Simulation summary

- NbSiC2 (space group P3m1, #156), biaxially strained by -0.8% in the (0001) plane: DFT (PBE) lattice constant a 3.192 Å, lattice constant c 11.07 Å, density 4.929 g/cm³, mean distance to the nearest neighbour 1.968 Å, shortest distance from C to its first shell of neighbours 1.915 Å, longest distance from C to its first shell of neighbours 2.087 Å
- TaSbO5 (space group I4mm), at 7.5 GPa: DFT (PBE) lattice constant a 5.304 Å, lattice constant c 8.864 Å, density 5.098 g/cm³, mean distance to the nearest neighbour 1.882 Å, shortest distance from Ta to its first shell of neighbours 1.827 Å, longest distance from Ta to its first shell of neighbours 1.912 Å
- InGaAlAs3 (space group P3m1, #156): DFT (PBEsol) lattice constant a 4.110 Å, lattice constant c 10.07 Å, density 4.918 g/cm³, mean distance to the nearest neighbour 2.479 Å
- K2MgHfO4 (space group C2/m, #12): DFT (PBEsol) lattice constant a 12.23 Å, lattice constant b 3.194 Å, lattice constant c 5.533 Å, density 5.358 g/cm³, mean distance to the nearest neighbour 2.241 Å, β of the conventional cell 98.44 °
- Te2MoO9 (space group P-3m1, #164), pressurized to 3 GPa: DFT (PBEsol) lattice constant a 5.324 Å, lattice constant c 6.516 Å, density 5.139 g/cm³, mean distance to the nearest neighbour 1.878 Å, shortest distance from O to its first shell of neighbours 1.875 Å, longest distance from O to its first shell of neighbours 1.889 Å
- ordered Si0.5Sn0.5 (space group P3m1, #156), pressurized to 4 GPa: DFT (PBE) lattice constant a 4.157 Å, lattice constant c 13.88 Å, density 4.696 g/cm³, mean distance to the nearest neighbour 2.489 Å, mean distance from the Sn site to its 4 nearest neighbours 2.671 Å
- Te3SeO12 (space group P4/m, #83), pressurized to 5 GPa: DFT (PBEsol) lattice constant a 5.090 Å, lattice constant c 7.431 Å, density 5.639 g/cm³, mean distance to the nearest neighbour 1.844 Å, shortest distance from Te to its first shell of neighbours 1.857 Å, longest distance from Te to its first shell of neighbours 1.943 Å
- HfNbTi2O8 (space group Cmm2), at 2.5 GPa: DFT (PBEsol) lattice constant a 6.592 Å, lattice constant b 6.661 Å, lattice constant c 6.064 Å, density 6.175 g/cm³, mean distance to the nearest neighbour 1.973 Å, shortest distance from O to its first shell of neighbours 1.932 Å